Simulation summary

a mean-field microkinetic model on rev-vdW-DF2 (worse than guessing on published processes) gives Ir deposited on Ir(211) by thermal ALD with alternating Ir(MeCp)(CHD) and NH$_3$ pulses (doses: 10 Pa for 2 s then 100 Pa for 10 s, with 5 s purges, chd: 1,3-cyclohexadiene) (remark: this model missed its lab check; every site acts as a step edge in the model; the precursor already loosens a ligand as it lands; the model has no sink for the precursor's carbon, so any that stays limits growth; no growth of Ir, with solid C favoured; that may be false, as this functional puts deposition too far uphill; not yet steady; may be a numerical spike; a gap in growth may be false, as a full layer can jam in the model) a net GPC (Ir, 100 °C) of 0.0092 atoms/nm².

a mean-field microkinetic model on rev-vdW-DF2 (worse than guessing on published processes) gives thermal ALD of IrSi on Si-terminated IrSi(011) (axes b < a < c) from Ir(CH2CHCH2)3, then SiCl4, then H2 (doses: 10 Pa for 2 s then 100 Pa for 10 s then 100 Pa for 10 s, with 5 s purges) (remark: this model missed its lab check; growth from the precursor alone may be false; the model has no sink for the precursor's carbon, so any that stays limits growth; unlimited, CVD-like growth from an endless supply of gas, off the film's composition, with solid C favoured) a net GPC (Ir, 300 °C) of 7.9 atoms/nm², a net GPC (Si, 300 °C) of 0.30 atoms/nm², a net GPC (Ir, 400 °C) of 430 atoms/nm² and a net GPC (Si, 400 °C) of 0.82 atoms/nm².